Computed values

RPBE on rescaled r2SCAN geometries run on ScAl (space group Pm-3m, No. 221), suspended (100)-oriented film, 1.18 nm in thickness,, 7 atomic layers, both faces Al-terminated finished: g(EF), electronic density of states per atom at the Fermi level = 0.356 states/(eV atom)
PBEsol run on CuAl2 (space group I4/mcm, No. 140), Pd randomly substituted for Cu, 11.9 per 100 lattice sites, or 36% of the Cu sites finished: g(EF), electronic density of states per atom at the Fermi level = 0.38 states/(eV atom)
r²SCAN run on Al3Ir (space group P63/mmc), free-standing 1.2 nm thick (10-10) film, 10 atomic layers, both faces Al-terminated (remark: partly reconstructed from the ideal cut) finished: g(EF), electronic density of states per atom at the Fermi level = 0.280 states/(eV atom)
r²SCAN run on TaC (space group Fm-3m, No. 225), suspended (110)-oriented film, 1.74 nm in thickness,, 11 atomic layers finished: g(EF), electronic density of states per atom at the Fermi level = 0.335 states/(eV atom)
PBEsol + non-self-consistent spin-orbit coupling on rescaled r2SCAN geometries run on Pt2Si (space group I4/mmm, No. 139), isolated [001] wire in vacuum, 0.45 nm in diameter,, 6 atoms per repeat, as Pt4Si2 (remark: partly reconstructed from the ideal cut) finished: smeared DOS at EF (Fermi level inside the gap) = 0.568 states/(eV atom)
PBEsol + non-self-consistent spin-orbit coupling on rescaled r2SCAN geometries run on PtAl2 (space group Fm-3m, No. 225), suspended (100)-oriented film, 1.08 nm in thickness,, 7 atomic layers, both faces Al-terminated finished: g(EF), electronic density of states per atom at the Fermi level = 0.374 states/(eV atom)
r2SCAN on PBEsol geometries run on Al3Sc (space group Pm-3m, No. 221), Mg randomly substituted for Al, 2.9 per 100 lattice sites, or 4% of the Al sites finished: g(EF), electronic density of states per atom at the Fermi level = 0.30 states/(eV atom)
PBEsol on rescaled r2SCAN geometries run on Al3Ti (space group I4/mmm, No. 139), suspended (112)-oriented film, 2.28 nm in thickness,, D022 structure, 10 atomic layers (remark: functionals differ widely on its moments) finished: g(EF), electronic density of states per atom at the Fermi level = 0.535 states/(eV atom)
PBEsol + non-self-consistent spin-orbit coupling run on Pt (space group Fm-3m, No. 225), suspended (111)-oriented film, 1.13 nm in thickness,, 5 atomic layers, with 7.5 F atoms/nm² adsorbed in an ordered layer on the top face finished: Fermi-level DOS normalized per conductor atom = 1.81 states/(eV atom)
PBEsol + non-self-consistent spin-orbit coupling on rescaled r2SCAN geometries run on Os (space group P6_3/mmc, No. 194), suspended (0001)-oriented film, 1.08 nm in thickness,, 5 atomic layers, with 7.7 F atoms/nm² adsorbed in an ordered layer on the top face finished: Fermi-level DOS normalized per conductor atom = 0.920 states/(eV atom)